Sn3Se2S in No. 71
functional: r²SCAN+rVV10
colour CIELAB (L*): 82
colour CIELAB (a*): 0.00
colour CIELAB (b*): -5
colour CIELAB (C*): 5

NpMn2Ge2 in No. 139
functional: r²SCAN
colour CIELAB (L*): 75
colour CIELAB (a*): -1
colour CIELAB (b*): 3
colour CIELAB (C*): 3

Sc2Ru3Ga3 in No. 47
functional: r²SCAN
colour CIELAB (L*): 76
colour CIELAB (a*): 6
colour CIELAB (b*): 1
colour CIELAB (C*): 6

PdAu5Bi4 in No. 79
functional: r²SCAN
colour CIELAB (L*): 87
colour CIELAB (a*): 0.00
colour CIELAB (b*): 6
colour CIELAB (C*): 6

Ti6CN in No. 12
functional: r²SCAN
colour CIELAB (L*): 76
colour CIELAB (a*): 1
colour CIELAB (b*): 2
colour CIELAB (C*): 2

Ba3Pd3Zn8 in No. 71
functional: r²SCAN
colour CIELAB (L*): 78
colour CIELAB (a*): 3
colour CIELAB (b*): 4
colour CIELAB (C*): 5

Y4SbPSe2 in P2/m
functional: r²SCAN+rVV10
colour CIELAB (L*): 56
colour CIELAB (a*): -1
colour CIELAB (b*): -8
colour CIELAB (C*): 8

WFeB2 in No. 38
functional: r²SCAN
colour CIELAB (L*): 79
colour CIELAB (a*): 0.00
colour CIELAB (b*): 6
colour CIELAB (C*): 6

Y3Mg4S8 in No. 12
functional: r²SCAN
colour CIELAB (L*): 45
colour CIELAB (a*): -3
colour CIELAB (b*): -5
colour CIELAB (C*): 6

CoAuSe2 in No. 166
functional: r²SCAN
colour CIELAB (L*): 73
colour CIELAB (a*): -3
colour CIELAB (b*): 9
colour CIELAB (C*): 9

Eu3Ga2 in No. 15
functional: r²SCAN
colour CIELAB (L*): 76
colour CIELAB (a*): 1
colour CIELAB (b*): 6
colour CIELAB (C*): 6

Sr2GeSi in No. 11
functional: r²SCAN
colour CIELAB (L*): 70
colour CIELAB (a*): -6
colour CIELAB (b*): 0.00
colour CIELAB (C*): 6